Computed values

formula, case, theory, remark, "F 1s binding energy (referenced to the vacuum level of the adsorbate-free surface, calibrated to one measured line) [eV]"
aminated monoclinic HfO₂(001) with 3.8 × 10¹⁴ cm⁻² bridging NH₂ and 3.8 × 10¹⁴ cm⁻² bridging OH, "F atom (bonded to Si; one of 2 alike) of intact adsorbed SiF4, coverage 0.95 per nm²", PBEsol ΔSCF on r2SCAN+rVV10 geometries, "its lab check passed, but had no case like this; the surface is metastable, as it has a lower form", 689.89